Computed values

- cubic TiPdZnAl (F$\bar{4}$3m), (110) surface plane, film thickness 6.5 Å: optB86b-vdW work function 4.55 eV
- HfZrVN3 (Imm2), (010) surface, 8.9 Å film: hybrid DFT (HSE06) work function 1.98 eV